Calculated properties

With HSE06 ΔSCF on r2SCAN geometries, we obtain for an O atom (of a hydroxyl; neighbours Ga at 1.86 Å (which has 4 O), Zn at 1.92 Å (4 O); H at 0.982 Å; 0.98 Å from the defect) at interstitial H (charge +1; as a hydroxyl; nearest metals Ga at 2.4 Å, Zn at 2.4 Å, In at 3.1 Å, Ga at 3.3 Å and Ga at 3.3 Å) in amorphous InGaZnO4 of low density (5.24 g/cm³) (remark: a learned potential made the glass; without the cell's charged background, about 0.2 eV higher per unit of positive charge) a core-level O 1s binding-energy shift (relative to its element's mean in the defect-free film) of 1.60 eV.
Calculations on an O atom (of a hydroxyl; neighbours In at 2.17 Å (which has 5 O), In at 2.19 Å (6 O); H at 0.991 Å; 0.99 Å from the defect) at interstitial H (charge +1; as a hydroxyl; nearest metals In at 2.4 Å, In at 2.7 Å, In at 2.8 Å, In at 2.9 Å and In at 3.3 Å) in amorphous indium zinc oxide with an atomic In:Zn ratio of 2:1 with HSE06 ΔSCF on r2SCAN geometries (remark: a learned potential made the glass; without the cell's charged background, about 0.2 eV higher per unit of positive charge) yield a core-level O 1s binding-energy shift (relative to its element's mean in the defect-free film) of 0.94 eV.
With LAK ΔSCF on r2SCAN geometries, we obtain for an O atom (neighbours Ga at 1.82 Å (which has 4 O), Ga at 1.87 Å (4 O), Zn at 1.93 Å (4 O); 3.18 Å from the defect) at an O vacancy holding two H (charge 0; as two H on metals; the missing O was bonded to 3 Ga; nearest metals Ga at 1.6 Å, Ga at 2.0 Å, Ga at 2.1 Å, Ga at 3.5 Å and Ga at 3.5 Å) in amorphous Ga-Zn oxide (Ga:Zn = 5:1) (remark: not checked against measurements; a learned potential made the glass) a core-level O 1s binding-energy shift (relative to its element's mean in the defect-free film) of 0.58 eV.
Calculations on a hydroxyl's O at interstitial H (charge +1) in non-crystalline In–Ga–Zn oxide with [In]:[Ga]:[Zn] = 5:1:6 with LAK ΔSCF on r2SCAN geometries (remark: a learned potential made the glass; without the cell's charged background, about 0.2 eV higher per unit of positive charge; some sites include a lasting rearrangement of the glass) yield a core-level O 1s binding-energy shift (relative to its element's mean in the defect-free film, mean over 16 sites) of 1.74 eV, a core-level O 1s binding-energy shift (relative to its element's mean in the defect-free film, lowest of 16 sites) of 1.29 eV, a core-level O 1s binding-energy shift (relative to its element's mean in the defect-free film, highest of 16 sites) of 2.22 eV, a core-level O 1s binding-energy shift (relative to its element's mean in the defect-free film, mean over the 8 sites where it's bonded to 2 In and 1 Zn) of 1.73 eV and a core-level O 1s binding-energy shift (relative to its element's mean in the defect-free film, mean over the 5 sites where it's bonded to 1 In and 2 Zn) of 1.56 eV.
Calculations on an O atom (bonded to 4 Hf at 2.10 to 2.32 Å; 3.6 Å into the amorphous HfO2 from the interface) in a stack of bilayer of a-La2O3 on top of a-HfO2 with HSE06 ΔSCF (remark: atoms' shifts narrowly missed their lab check; one small model of the interface; includes this model's interface dipole) yield a core-level O 1s binding-energy shift (relative to the mean line inside the amorphous La2O3) of 1.93 eV.
With LAK ΔSCF on r2SCAN geometries, we obtain for an O atom (neighbours Zn at 1.93 Å (which has 4 O), Zn at 2.02 Å (4 O), Zn at 2.05 Å (4 O), In at 2.26 Å (5 O); 3.93 Å from the defect) at an O vacancy holding one H (charge -1; as H on metal; the missing O was bonded to 3 In and 1 Ga; nearest metals Ga at 1.6 Å, In at 2.2 Å, In at 2.4 Å, In at 2.5 Å and Ga at 3.4 Å) in amorphous In-Ga-Zn oxide (In:Ga:Zn = 2:1:2) (remark: not checked against measurements; a learned potential made the glass; the structure isn't a minimum in HSE06; it may ionize in a larger cell; metals trap two of the electrons, and in HSE06 such forms are almost never as stable as charge +1; without the cell's charged background, about 0.2 eV higher per unit of positive charge) a core-level O 1s binding-energy shift (relative to its element's mean in the defect-free film) of -0.83 eV.
Calculations on an O atom (neighbours Zn at 2.03 Å (which has 3 O), Zn at 2.04 Å (4 O), In at 2.19 Å (5 O), In at 2.23 Å (6 O); 2.52 Å from the defect) at interstitial H (charge -1; as H on metal; nearest metals Zn at 1.7 Å, In at 2.0 Å, Ga at 2.7 Å, In at 3.2 Å and In at 3.3 Å) in non-crystalline In–Ga–Zn oxide with [In]:[Ga]:[Zn] = 2:1:1 with HSE06 ΔSCF on r2SCAN geometries (remark: not checked against measurements; a learned potential made the glass; usually not the lowest form at this charge; without the cell's charged background, about 0.2 eV higher per unit of positive charge) yield a core-level O 1s binding-energy shift (relative to its element's mean in the defect-free film) of -0.91 eV.
Calculations on Li in an interstitial position in quartz (silicon(IV) oxide) [#154] (charge +1, atom: O with 2 Si at 1.65 Å and 1 Li at 1.98 Å, 2.0 Å from the defect) with PBEsol ΔSCF on r2SCAN geometries (remark: such values missed their lab check) yield a core-level O 1s binding-energy shift (relative to the perfect crystal) of 1.46 eV.
With PBEsol ΔSCF on HSE06 geometries, we obtain for an O atom (bonded to 2 Ga at 1.88 to 2.13 Å, 1 Al at 1.94 Å and 1 In at 2.42 Å; 2.8 Å from the defect's centre; 0.2 Å into the amorphous InGa3Zn2O8 from the interface) at an O vacancy with added Cl (charge +1; 0.8 Å into the amorphous InGa3Zn2O8 from the interface) in a stack of bilayer of a-Al2O3 on top of a-InGa3Zn2O8 (remark: atoms' shifts narrowly missed their lab check; one small model of the interface) a core-level O 1s binding-energy shift (relative to the mean line inside the amorphous InGa3Zn2O8 without the defect) of 0.81 eV, an initial-state part of the O 1s shift (relative to the mean line inside the amorphous InGa3Zn2O8 without the defect) of 0.77 eV and a final-state (screening) part of the O 1s shift (relative to the mean line inside the amorphous InGa3Zn2O8 without the defect) of 0.04 eV.
Calculations on an O atom (neighbours Ga at 1.87 Å (which has 4 O), Zn at 1.96 Å (4 O), Zn at 1.99 Å (4 O), Zn at 2.12 Å (4 O); 3.94 Å from the defect) at an O vacancy (charge +2; the missing O was bonded to 2 In and 2 Zn; nearest metals In at 2.0 Å, Zn at 2.4 Å, In at 2.5 Å, Zn at 3.2 Å and Zn at 3.3 Å) in non-crystalline In–Ga–Zn oxide with [In]:[Ga]:[Zn] = 1:1:2 with LAK ΔSCF on r2SCAN geometries (remark: not checked against measurements; a learned potential made the glass; includes a lasting rearrangement of the glass; without the cell's charged background, about 0.2 eV higher per unit of positive charge) yield a core-level O 1s binding-energy shift (relative to its element's mean in the defect-free film) of 0.83 eV.
Calculations on an O atom (bonded to 5 Hf at 2.11 to 2.82 Å; 3.6 Å into the amorphous HfO2 from the SiO2/HfO2 interface nearest the channel's lower face) in a stack of HfO2/SiO2 on Si(001) (model 2) with HSE06 ΔSCF (remark: atoms' shifts narrowly missed their lab check; one small model of the interface; includes this model's interface dipole) yield a core-level O 1s binding-energy shift (relative to the mean line inside the amorphous SiO2 on the channel's upper face) of -2.35 eV.
Calculations on an O atom (of a hydroxyl; neighbours Zn at 2.05 Å (which has 4 O), Zn at 2.05 Å (4 O), Ga at 2.19 Å (5 O); H at 0.977 Å; 0.98 Å from the defect) at interstitial H (charge +1; as a hydroxyl; nearest metals Zn at 2.4 Å, Zn at 2.4 Å, Zn at 2.5 Å, Ga at 2.6 Å and Ga at 2.7 Å) in amorphous gallium zinc oxide with an atomic Ga:Zn ratio of 1:1 with HSE06 ΔSCF on r2SCAN geometries (remark: a learned potential made the glass; includes a lasting rearrangement of the glass; without the cell's charged background, about 0.2 eV higher per unit of positive charge) yield a core-level O 1s binding-energy shift (relative to its element's mean in the defect-free film) of 1.05 eV.
Calculations on an O atom (bonded to 3 Al at 1.73 to 1.90 Å; 2.2 Å from the defect's centre; 2.0 Å into the amorphous Al2O3 from the interface) at interstitial H (charge -1; 2.0 Å into the amorphous Al2O3 from the interface) in a stack of bilayer of a-ZrO2 on top of a-Al2O3 with r2SCAN ΔSCF on HSE06 geometries (remark: atoms' shifts narrowly missed their lab check; one small model of the interface; includes a wider rearrangement of the stack; includes this model's interface dipole) yield a core-level O 1s binding-energy shift (relative to the mean line inside the amorphous ZrO2 without the defect) of 0.52 eV.
With HSE06 ΔSCF, we obtain for an O atom (bonded to 2 Si at 1.60 to 1.66 Å with an angle of 150°; 3.7 Å from the defect's centre; 0.9 Å into the amorphous SiO2 from the interface) at a Si dangling bond (backed by three Si, a centre of the Pb family) (charge -1; 0.3 Å into the Si from the interface) in a stack of SiO2 on Si(111) (remark: atoms' shifts narrowly missed their lab check; one small model of the interface) a core-level O 1s binding-energy shift (relative to the same atom without the defect) of -0.44 eV.
With r2SCAN ΔSCF, we obtain for an O atom (neighbours Zn at 1.96 Å (which has 4 O), Zn at 2.09 Å (5 O), In at 2.16 Å (6 O), In at 2.18 Å (6 O)) in amorphous In-Ga-Zn oxide (In:Ga:Zn = 5:1:3) (defect-free, quenched sample 1) (remark: not checked against measurements; a learned potential made the glass) a core-level O 1s binding-energy shift (relative to its element's mean in the defect-free film) of 0.14 eV.
With r2SCAN ΔSCF, we obtain for an O atom (bonded to 3 Ti at 2.10 to 2.40 Å and 2 Zr at 2.17 to 2.32 Å; 2.9 Å from the defect's centre; 1.5 Å outside the electrode's outer plane that the polarization points away from) at F on O's site (1.3 Å outside the electrode's outer plane that the polarization points away from) in a stack of o-phase Hf0.5Zr0.5O2 MIM stack (TiN(111) electrodes, O excess of 5.6 atoms nm⁻²) (remark: atoms' shifts narrowly missed their lab check; one small model of the interface; the oxide has a head-to-head domain wall) a core-level O 1s binding-energy shift (relative to the same atom without the defect) of 0.13 eV.
Calculations on an O atom (bonded to 1 Ga at 1.83 Å, 1 Zn at 2.04 Å and 1 In at 2.09 Å; 4.9 Å into the amorphous InGaZnO4 from the interface) in a stack of bilayer of a-Al2O3 on top of a-InGaZnO4 with PBEsol ΔSCF on HSE06 geometries (remark: atoms' shifts narrowly missed their lab check; one small model of the interface) yield a core-level O 1s binding-energy shift (relative to the mean line inside the amorphous InGaZnO4) of -0.38 eV, an initial-state part of the O 1s shift (relative to the mean line inside the amorphous InGaZnO4) of -0.48 eV and a final-state (screening) part of the O 1s shift (relative to the mean line inside the amorphous InGaZnO4) of 0.10 eV.
Calculations on an O atom (of a hydroxyl; neighbours Zn at 2.02 Å (which has 4 O), Zn at 2.27 Å (5 O), In at 2.30 Å (6 O); H at 0.972 Å; 0.97 Å from the defect) at interstitial H (charge -1; as a hydroxyl; nearest metals Zn at 2.5 Å, In at 2.5 Å, Zn at 2.6 Å, Zn at 2.6 Å and In at 2.7 Å) in non-crystalline In–Ga–Zn oxide with [In]:[Ga]:[Zn] = 1:1:4 with HSE06 ΔSCF on r2SCAN geometries (remark: a learned potential made the glass; it may ionize in a larger cell; metals trap two of the electrons, and in HSE06 such forms are almost never as stable as charge +1; includes a lasting rearrangement of the glass; without the cell's charged background, about 0.2 eV higher per unit of positive charge) yield a core-level O 1s binding-energy shift (relative to its element's mean in the defect-free film) of 0.92 eV.
Calculations on Al on Ti's site in anatase TiO2 [I41/amd] (charge -1, atom: O with 2 Ti at 1.90 Å and 1 Al at 1.92 Å, 1.9 Å from the defect) with HSE06 ΔSCF on r2SCAN geometries (remark: such values missed their lab check) yield a core-level O 1s binding-energy shift (relative to the perfect crystal) of -0.17 eV.
Calculations on N on O's site in α-Al2O3 [R-3c] (charge +3, atom: O with 1 N at 1.49 Å and 3 Al at 1.86 to 2.17 Å, 1.5 Å from the defect) with r2SCAN ΔSCF (remark: such values missed their lab check) yield a core-level O 1s binding-energy shift (relative to the perfect crystal) of 3.74 eV, an initial-state part of the O 1s shift (relative to the perfect crystal) of 4.20 eV and a final-state (screening) part of the O 1s shift (relative to the perfect crystal) of -0.46 eV.
Calculations on an O atom (neighbours Ga at 1.82 Å (which has 4 O), In at 2.11 Å (6 O), In at 2.14 Å (6 O); 3.88 Å from the defect) at an O vacancy (charge 0; the missing O was bonded to 1 In and 2 Ga; nearest metals Ga at 1.6 Å, Ga at 1.8 Å, In at 2.2 Å, Ga at 3.2 Å and Ga at 3.5 Å) in amorphous indium gallium oxide with an atomic In:Ga ratio of 1:2 with r2SCAN ΔSCF (remark: not checked against measurements; a learned potential made the glass) yield a core-level O 1s binding-energy shift (relative to its element's mean in the defect-free film) of -0.22 eV.
With PBEsol ΔSCF on HSE06 geometries, we obtain for an O atom (bonded to 1 H at 1.03 Å and 1 Si at 1.58 Å with an angle of 126°; bonded to the added H; 1.5 Å into the amorphous SiO2 from the interface at the C face (000-1) of 4H-SiC) at interstitial H (charge -1; 0.7 Å into the amorphous SiO2 from the interface at the C face (000-1) of 4H-SiC) in a stack of nitrided SiO2 on the 4H-SiC{0001} faces (remark: atoms' shifts narrowly missed their lab check; one small model of the interface; the H stays a proton, with its electrons on the stack's own atoms) a core-level O 1s binding-energy shift (relative to the mean line inside the amorphous SiO2 without the defect) of -1.93 eV, an initial-state part of the O 1s shift (relative to the mean line inside the amorphous SiO2 without the defect) of -1.44 eV and a final-state (screening) part of the O 1s shift (relative to the mean line inside the amorphous SiO2 without the defect) of -0.49 eV.
Calculations on an O atom (bonded to 3 Hf at 2.04 to 2.13 Å; 2.6 Å from the defect's centre; 4.5 Å into the monoclinic HfO2 from the interface) at interstitial H (charge -1; 4.5 Å into the monoclinic HfO2 from the interface) in a stack of monoclinic HfO2(001) on amorphous SiO2 with PBEsol ΔSCF on HSE06 geometries (remark: atoms' shifts narrowly missed their lab check; one small model of the interface) yield a core-level O 1s binding-energy shift (relative to the same atom without the defect) of -0.20 eV, an initial-state part of the O 1s shift (relative to the same atom without the defect) of -0.18 eV and a final-state (screening) part of the O 1s shift (relative to the same atom without the defect) of -0.02 eV.
With PBEsol ΔSCF on r2SCAN+rVV10 geometries, we obtain for an O atom (bonded to N, and to Hf of the surface) of intact adsorbed N2O on bare (-111) surface of monoclinic HfO2 (coverage 0.76 × 10¹⁴ cm⁻²) (remark: not checked against measurements; less sure, as electrons probably drifted into a level that the hole pulls down) a core-level O 1s binding-energy shift (relative to O bonded to N in gaseous N2O) of -0.77 eV.
Calculations on an O atom (neighbours Ga at 1.87 Å (which has 4 O), Ga at 1.87 Å (5 O), Ga at 1.99 Å (4 O); 2.54 Å from the defect) at interstitial H (charge -1; as H on metal; nearest metals Ga at 1.6 Å, In at 2.5 Å, Ga at 3.0 Å, Ga at 3.2 Å and Ga at 3.5 Å) in amorphous In-Ga oxide (In:Ga = 1:5) with HSE06 ΔSCF on r2SCAN geometries (remark: not checked against measurements; a learned potential made the glass; usually not the lowest form at this charge; without the cell's charged background, about 0.2 eV higher per unit of positive charge) yield a core-level O 1s binding-energy shift (relative to its element's mean in the defect-free film) of -0.53 eV.
With r2SCAN ΔSCF, we obtain for an O atom (neighbours Zn at 1.95 Å (which has 4 O), In at 2.02 Å (5 O), In at 2.04 Å (4 O); 2.39 Å from the defect) at an O vacancy (charge +2; the missing O was bonded to 3 In and 1 Zn; nearest metals In at 2.3 Å, Zn at 2.5 Å, In at 2.7 Å, In at 3.2 Å and In at 3.3 Å) in amorphous In-Zn oxide (In:Zn = 1:2) (remark: not checked against measurements; a learned potential made the glass; without the cell's charged background, about 0.2 eV higher per unit of positive charge) a core-level O 1s binding-energy shift (relative to its element's mean in the defect-free film) of 0.27 eV.
With PBEsol ΔSCF on r2SCAN geometries, we obtain for an O atom (bonded to 1 Ti at 1.79 Å and 2 Al at 1.93 to 1.97 Å; 3.0 Å from the defect's centre; 1.9 Å into the amorphous Al2O3 from the electrode's outer plane) at O on N's site (in the electrode's outer plane) in a stack of TiN(001)/amorphous Al2O3/TiN(001) with an excess of 5.2 O atoms nm⁻² (remark: atoms' shifts narrowly missed their lab check; one small model of the interface; the stack has a lower, rebuilt form) a core-level O 1s binding-energy shift (relative to the same atom without the defect) of 0.08 eV, an initial-state part of the O 1s shift (relative to the same atom without the defect) of 0.07 eV and a final-state (screening) part of the O 1s shift (relative to the same atom without the defect) of 0.01 eV.
With r2SCAN ΔSCF, we obtain for an O atom (neighbours Zn at 1.96 Å (which has 4 O), Zn at 2.03 Å (4 O), Zn at 2.05 Å (4 O), Zn at 2.10 Å (4 O)) in amorphous gallium zinc oxide with an atomic Ga:Zn ratio of 1:5 (pristine structure from quench run 2) (remark: not checked against measurements; a learned potential made the glass) a core-level O 1s binding-energy shift (relative to its element's mean in the defect-free film) of -0.20 eV.
With PBEsol ΔSCF on HSE06 geometries, we obtain for an O atom (bonded to 2 Si at 1.61 Å with an angle of 149°; 3.2 Å from the defect's centre; 0.8 Å into the amorphous SiO2 from the interface) at a Si dangling bond (backed by two Si and one Ge, a model of the Pb1 centre) (charge 0; spin moment 1 μB; 1.0 Å into the Si0.75Ge0.25 from the interface) in a stack of SiO2 on Si0.75Ge0.25(001) strained to Si (remark: atoms' shifts narrowly missed their lab check; one small model of the interface; the alloy is an ordered stand-in; the mean of any spin-split line) a core-level O 1s binding-energy shift (relative to the same atom without the defect) of -0.08 eV.
With r2SCAN ΔSCF, we obtain for an O atom (neighbours Zn at 2.04 Å (which has 5 O), In at 2.06 Å (5 O), Zn at 2.15 Å (5 O), In at 2.21 Å (5 O); 2.55 Å from the defect) at interstitial H (charge -1; as H on metal; nearest metals In at 1.8 Å, Zn at 1.9 Å, In at 2.5 Å, In at 2.8 Å and Zn at 2.8 Å) in amorphous indium zinc oxide with an atomic In:Zn ratio of 1:1 (remark: not checked against measurements; a learned potential made the glass; usually not the lowest form at this charge; without the cell's charged background, about 0.2 eV higher per unit of positive charge) a core-level O 1s binding-energy shift (relative to its element's mean in the defect-free film) of -1.09 eV.
With HSE06 ΔSCF on r2SCAN geometries, we obtain for an O atom (neighbours Ga at 1.84 Å (which has 5 O), In at 2.08 Å (6 O), In at 2.14 Å (6 O)) in non-crystalline In–Ga–Zn oxide with [In]:[Ga]:[Zn] = 3:1:1 (pristine structure from quench run 1) (remark: not checked against measurements; a learned potential made the glass) a core-level O 1s binding-energy shift (relative to its element's mean in the defect-free film) of -0.28 eV.
With HSE06 ΔSCF on r2SCAN geometries, we obtain for interstitial O in monoclinic zirconium(IV) oxide (charge -2, atom: O with 3 Zr at 2.09 to 2.20 Å and 5 O at 2.36 to 2.62 Å, part of the defect) (remark: such values missed their lab check) a core-level O 1s binding-energy shift (relative to the mean over O's sites in the perfect crystal) of -1.39 eV.